First-principles data

| formula | system | method | remark | result |
|---|---|---|---|---|
| polar o-phase (Pca21) HfO2 (001) film with 6 layers of metal ions and vacuum on both sides | polar axis c, 1×2 cell, with 2 × (OH⁻ added on the positive face and H⁺ added on the negative face), doped with 1 Si for Hf per 52 Å² cell, dopants in the middle layers | one-shot HSE06 on r2SCAN+rVV10 orbitals and geometries | not checked against measurements | Si incorporation energy with uptake of α-cristobalite SiO2 and release of monoclinic HfO2 1.594 eV per Si |
| a free-standing (-111) film of 6 cation layers cut from monoclinic (P21/c) ZrO2 | bare, doped with 1 Si for Zr per 44 Å² cell, dopants in the second cation layer | LDA on r2SCAN+rVV10 geometries | not checked against measurements | Si incorporation energy with uptake of α-cristobalite SiO2 and release of monoclinic ZrO2 1.799 eV per Si; doping-induced change in the vacuum level difference (dopant-side surface minus opposite surface) -0.13 eV |
| m-Hf0.5Zr0.5O2 (-111) slab in vacuum (P21/c, 6 cation layers) | Hf and Zr in alternate planes, bare, doped with 1 Si for Hf per 44 Å² cell, dopants in the middle layers | one-shot HSE06 on r2SCAN+rVV10 orbitals and geometries | not checked against measurements | Si incorporation energy with uptake of α-cristobalite SiO2 and release of monoclinic HfO2 2.218 eV per Si |